At the r2SCAN+rVV10 level, the reaction H* + H* → H2(g) (recombinative desorption) at the two atoms of one dimer (Si-H and Si-H) on otherwise clean Si₀.₇₅Ge₀.₂₅(001)-2x1 (2.41 nm² cell) (remark: this method missed its lab check on barriers; one random arrangement of the alloy) shows a forward reaction barrier, E_a,fwd of 2.46 eV and a barrier for the back reaction of the adsorbed products of 0.47 eV.

According to ωB97M-V//ωB97X-D3(BJ), the gas-phase dissociation GaCl2(NEt2)⁻ → GaCl2⁻ + NEt2 (remark: not checked against measurements) has a dissociation energy at 0 K of 1.17 eV.

At the HSE06 on r2SCAN geometries level, an O atom (neighbours In at 2.07 Å (which has 6 O), In at 2.09 Å (5 O), In at 2.11 Å (5 O); 2.71 Å from the defect) at interstitial H (charge -1; as H on metal; nearest metals In at 2.0 Å, In at 2.0 Å, In at 2.6 Å, In at 2.8 Å and In at 3.4 Å) in amorphous In2O3 (remark: such values missed their lab check; a learned potential made the glass; usually not the lowest form at this charge) shows an oxygen-17 quadrupolar coupling C_Q of 4.83 MHz and a η_Q of 0.76.

At the LAK on r2SCAN geometries level, a Ga atom (bonded to 4 O; 3.73 Å from the defect) at an O vacancy holding two H (charge 0; as two H on metals; the missing O was bonded to 1 In, 2 Ga and 1 Zn; nearest metals Zn at 1.9 Å, Ga at 2.0 Å, In at 2.2 Å, Ga at 3.0 Å and Ga at 3.2 Å) in amorphous In-Ga-Zn-O (In:Ga:Zn = 1:2:1) (remark: such values missed their lab check; a learned potential made the glass; includes a lasting rearrangement of the glass) shows a ⁷¹Ga C_Q of 38.8 MHz.

At the ωB97M-V//r2SCAN+rVV10 level, AlMe2(OiPr) adsorbed on bare α-quartz SiO2(0001), closed by siloxane bridges (coverage 0.70 per nm², intact) (remark: not checked against measurements; counts from the monomer, though the vapour can be largely dimers) shows an adsorption energy (negative if bound) of -1.15 eV.

According to harmonic transition-state theory on optB88-vdW//rev-vdW-DF2, the reaction Ru(dmbd)(CO)3* + O* → Ru(dmbd)(CO)2* + CO2* on Ru(10-11) (dmbd: 2,3-dimethylbutadiene) (remark: the same calculation in rev-vdW-DF2 missed its lab check on barriers; only an estimate, as no saddle converged) has a log10(k_f/s⁻¹) at 200 °C, per site at unit coverages of -2.8, a log10(k_f/s⁻¹) at 300 °C, per site at unit coverages of 0.1, a log10(k_f/s⁻¹) at 400 °C, per site at unit coverages of 2.1 and a log10 of the backward rate constant in site⁻¹ s⁻¹ at 300 °C and unit coverages of 6.7.

According to dielectric-dependent range-separated hybrid r2SCAN, Sn vacancy in freestanding monolayer 1T-SnSe₂ (remark: a charge is only barely stable; such values missed their lab check) has a transition level ε(-1/-2) measured from the VBM of 2.29 eV, a transition level ε(-1/-2) measured down from the CBM of 0.08 eV and a (-1/-2) charge transition level relative to the vacuum level of -4.76 eV.

According to r2SCAN, a Si_3≡Si• defect near the interface of the HfO₂/SiO₂/Si(001) stack (0.6 Å into the Si from interface 4, the lower (001) face of Si against SiO2, total charge 0, reaction: Si• + NH3 → Si-NH2 + H) (remark: one path at one site in one model; the released atom ends up bonded, not free; the bonds that change differ from those named; the products have a lower arrangement; only H's modes are counted; not checked against measurements) has a zero-point energy correction to the forward activation energy, with hydrogen of -0.240 eV, a ZPE correction to the forward barrier (D) of -0.170 eV, a change in reverse barrier height due to zero-point energy, H case of -0.064 eV, a zero-point energy correction to the reverse barrier for deuterium of -0.046 eV, a reaction-energy shift from zero-point motion for ¹H of -0.175 eV and a ΔE_ZPE (reaction, D) of -0.124 eV.